Calculated properties

## ScInNb2S8 [P2, No. 3]
r2SCAN+D3(BJ)-ATM results
remark: doubtful: the cell and its end members may not have kept one structure
formation energy referenced to the P2/c phases of ScNbS4 and InNbS4: 5.474 meV/atom